{"compound": "clean Si(001)-2×1", "system": "reaction SiHCl3(g) → SiCl3* + H* (dissociative adsorption) at neighbouring atoms of two dimers in one row (bare Ge and bare Ge), 2.36 nm² cell", "method": "r2SCAN+rVV10", "Si-Ge distance at the transition state (a bond that the reaction forms) [Å]": 2.66, "H-Ge distance at the transition state (a bond that the reaction forms) [Å]": 1.92, "Si-H distance at the transition state (a bond that the reaction breaks) [Å]": 1.63, "lower bound on the transition state's imaginary frequency [cm-1]": 59}
{"compound": "Cl-covered Ge(111)", "system": "reaction SiH4(g) + Cl* → SiH3* + HCl(g) (exchange with a surface group; the two bonds swap partners) at a surface Ge atom, 1.25 nm² cell", "method": "r2SCAN+rVV10", "Si-Ge distance at the transition state (a bond that the reaction forms) [Å]": 2.86, "H-Cl distance at the transition state (a bond that the reaction forms) [Å]": 1.85, "Si-H distance at the transition state (a bond that the reaction breaks) [Å]": 1.67, "Ge-Cl distance at the transition state (a bond that the reaction breaks) [Å]": 3.24, "lower bound on the transition state's imaginary frequency [cm-1]": 471}